A free-standing 0.68 nm thick (112) film of tetragonal niobium monoarsenide (I41md, No. 109) (6 atomic layers, unlike faces with the top one Nb-terminated, with 3.2 H atoms/nm² adsorbed in an ordered layer on the top face, 300 K, current along [1-10]) was studied in r2SCAN (remark: not checked against measurements; magnetic here, unlike the bulk, perhaps spuriously; functionals differ widely on its moments; gapped, so only thermal carriers conduct and the value is very unsure), where its ballistic conductance per unit width equals 0.161 G₀/nm, its ballistic conductance normalised to cross-sectional area equals 0.0183 ×10¹⁵ S/m², its (G_bal/A)/(G_bal/A)_bulk equals 0.326, its σ/σ_bulk (same constant τ) equals 0.0768, its majority-spin fraction of the ballistic conductance equals 81 % and its G_bal/G_bal,clean along the same crystal direction equals 0.697.